rock-salt TiC / GFN1-xTB (tight binding) (remark: without LO-TO splitting) / highest phonon wavenumber at q = 0 (without LO–TO splitting) 379 cm⁻¹
Rb4HCl3 (P4/mmm) / PBEsol / Debye characteristic temperature from elastic data 179.2 K
Cs2Ge2Cl3Br3 (Cm), at p = 0.5 GPa / PBE / electron effective mass 0.19 m_e
BaSc2TiO6 (R32) / PBE+U / theoretical Eg^dir 2.331 eV
NbTa2 (P-3m1), on the lattice of NbW2 / PBE / theoretical band-gap energy 0.00 eV
CuPt-ordered InGaAs2 (R3m) / RPBE / E − E(P3m1) -10.75 meV atom⁻¹
AlB7N8 (Cmm2), under uniaxial strain of -2% in the [001] direction / GFN1-xTB (tight binding) (remark: doubtful: it relaxed to a cell whose proportions differ from the given one's by over 8%) / cell volume per atom 10.1 A^3/atom
BaHg (Pm-3m), (001)-plane biaxial strain: +2% / PET-OMat-S (machine-learned potential) (remark: without LO-TO splitting) / highest phonon wavenumber at q = 0 (without LO–TO splitting) 59 cm⁻¹
CoPdSi2 (P2_1) / MACE-MPA-0 (machine-learned potential) / GH 55.56 GPa / Young's modulus (Voigt–Reuss–Hill average) 152.4 GPa / Voigt-Reuss-Hill Poisson ratio ν_VRH 0.371 / longitudinal wave speed cL in a polycrystal 6.035 km/s / transverse elastic wave velocity in the polycrystal 2.732 km/s / Debye characteristic temperature from elastic data 396.7 K
Ca2SbVO6 (I4/m) / PBE / cell volume per atom 12.1 A^3/atom
ordered NbAs0.375P0.625 (Cm), (001)-plane biaxial strain: +3%, cell clamped out of plane / PET-OMat-S (machine-learned potential) / E_strained − E_unstrained 34.58 meV atom⁻¹ / average of the two in-plane principal stresses (tension taken as positive) 10.25 GPa
Ga4N3P (Imm2) / LDA (remark: doubtful: it includes the strain energy of another functional's geometry) / E_f -0.21 eV per atom